a mean-field microkinetic model on optB88-vdW//rev-vdW-DF2 (worse than guessing on published processes) predicts that the thermal RhAl ALD sequence [RhCl(PF₃)₂]2/purge/AlCl₃/purge/H₂/purge on Al/Rh-terminated RhAl(110) (doses: 10 Pa for 2 s then 100 Pa for 10 s then 100 Pa for 10 s, with 5 s purges) (remark: this model missed its lab check; growth from the precursor alone may be false; self-limited growth, off the film's composition) has a net Al atom uptake per ALD cycle at 200 °C of 0.00 atoms/nm² and a net Rh atom uptake per ALD cycle at 200 °C of 2.2 atoms/nm². a mean-field microkinetic model on RPBE//rev-vdW-DF2 (worse than guessing on published processes) predicts that an ABC-type thermal ALD process for Al₃Ti on Al-terminated Al₃Ti(110) (A = Ti(N(CH₃)₂)4, B = Al(CH₃)₃, C = H₂) (doses: 10 Pa for 2 s then 100 Pa for 10 s then 100 Pa for 10 s, with 5 s purges) (remark: this model missed its lab check; the model has no sink for the precursor's carbon, so any that stays limits growth; saturation is unsure, as dense layers rebuild the surface; no growth of Al3Ti, with solid TiC favoured; that may be false, as this functional puts deposition too far uphill; the co-reactant alone keeps depositing its own metal) has a net Al atom uptake per ALD cycle at 300 °C of 0.00 atoms/nm² and a net Ti atom uptake per ALD cycle at 300 °C of 0.00 atoms/nm². a mean-field microkinetic model on r2SCAN+rVV10//rev-vdW-DF2 (worse than guessing on published processes) gives thermal ALD of CoAl on Al/Co-terminated CoAl(110) from Co(Me-amd)2, then Al(N(CH3)2)3, then H2 (doses: 10 Pa for 2 s then 100 Pa for 10 s then 100 Pa for 10 s, with 5 s purges, Me-amd: N,N'-dimethylacetamidinate) (remark: this model missed its lab check; the model has no sink for the precursor's carbon, so any that stays limits growth; the precursor may be bound too weakly, as this method favours another spin; the slab's lower magnetic state isn't used; self-limited growth, off the film's composition, with solid AlN favoured) a net Al atom uptake per ALD cycle at 300 °C of 2.6 atoms/nm², a net Co atom uptake per ALD cycle at 300 °C of 0.72 atoms/nm², a net Al atom uptake per ALD cycle at 400 °C of 11 atoms/nm² and a net Co atom uptake per ALD cycle at 400 °C of 4.1 atoms/nm². a mean-field microkinetic model on rev-vdW-DF2 (worse than guessing on published processes) predicts that thermal ALD of TiAl on Al-terminated γ-TiAl(110) from Ti(C6H6)2, then Al(N(CH3)2)3, then H2 (doses: 10 Pa for 2 s then 100 Pa for 10 s then 100 Pa for 10 s, with 5 s purges) (remark: this model missed its lab check; the model has no sink for the precursor's carbon, so any that stays limits growth; saturation is unsure, as dense layers rebuild the surface; no growth of TiAl, with solid TiC favoured; that may be false, as this functional puts deposition too far uphill; not yet steady) has a net Al atom uptake per ALD cycle at 300 °C of -0.0078 atoms/nm², a net Ti atom uptake per ALD cycle at 300 °C of 0.00 atoms/nm², a net Al atom uptake per ALD cycle at 400 °C of -0.089 atoms/nm² and a net Ti atom uptake per ALD cycle at 400 °C of 0.00 atoms/nm². a mean-field microkinetic model on r2SCAN+rVV10//rev-vdW-DF2 (worse than guessing on published processes) predicts that thermal ALD of CuAl2 on Al-terminated θ-CuAl2(001) from Cu(acac)2, then Al(CH3)3 (doses: 10 Pa for 2 s then 100 Pa for 10 s, with 5 s purges, acac: acetylacetonate) (remark: this model missed its lab check; the precursor already loosens a ligand as it lands; the model has no sink for the precursor's carbon, so any that stays limits growth; saturation is unsure, as dense layers rebuild the surface; no growth of CuAl2, with solid Al2O3 favoured; that may be false, as this functional puts deposition too far uphill; the co-reactant alone keeps depositing its own metal) has a net Al atom uptake per ALD cycle at 300 °C of 0.78 atoms/nm² and a net Cu atom uptake per ALD cycle at 300 °C of 0.00 atoms/nm².